Rb2VBr2Cl4 (space group I4/mmm); r²SCAN+U+rVV10; energy above the hull (EAH) 14 meV atom⁻¹; volumetric mass density 3.47 g/cm³
FeNi₄Rh₄ (space group I4/mmm); DFT (r2SCAN); bare intraband plasma frequency ħω_p 4.68 eV; minimum unscreened plasma energy over polarizations 4.36 eV; −ε1/ε2 at 633 nm 0.58; opaque-surface solar absorptance α_sol 28 %; T_vis of a 10 nm film 15 %; hyperbolic bandwidth 0.00 eV
RbNa₂CeCl₆ (space group R3); r²SCAN+U; V/N 29.9 Å³/atom
LaPd2GaSi (space group P4/nmm); DFT (r2SCAN); hyperbolic bandwidth 0.00 eV; average interband dielectric loss factor ε″ over the 800–2500 nm band 33